gas-phase reaction ReO3(OMe) → ReO3 + OMe by a collision-limit estimate on r2SCAN-D4//PBE0-D3(BJ) (remark: not checked against measurements) -> log10 of an upper bound on the high-pressure rate constant in s⁻¹ (200 °C) -25.4, log10 of an upper bound on the high-pressure rate constant in s⁻¹ (300 °C) -17.7, log10 of an upper bound on the high-pressure rate constant in s⁻¹ (400 °C) -12.3
bare NiSi(010), in the setting Pnma, whose b is the shortest axis, Si atom (in SiH2; bonded to 2 H, and to 2 Si of the surface) of reacted SiH2I2 (split into SiH2 (on Ni and Si), I (on Ni) and I (on Si)), coverage 0.89 per nm² by PBEsol ΔSCF on r2SCAN+rVV10 geometries (remark: not checked against measurements; the thin slab distorts; the surface is metastable, as it has a lower form; other products may be lower) -> core-level Si 2p3/2 binding-energy shift (relative to Si bonded to 2 H and 2 I in gaseous SiH2I2, after adding the adsorbate-free surface's work function) -3.55 eV
vertical heterostructure of one PtS<sub>2</sub> monolayer on one polar α-In<sub>2</sub>Se<sub>3</sub>-type Ga<sub>2</sub>S<sub>3</sub> monolayer, commensurate 1×1/1×1 heterobilayer, strain applied to the polar layer, whose dipole points at PtS<sub>2</sub> on its 4-fold coordinated face by r2SCAN+rVV10 (remark: not checked against measurements) -> calculated band gap 0.96 eV
aqueous [MoCl4(H2O)2], distorted octahedral, triplet by B3LYP-D4/C-PCM with no outer waters -> shortest bond length from Mo to Cl 2.324 Å, longest bond length from Mo to Cl 2.342 Å, bond length from Mo to water 2.235 Å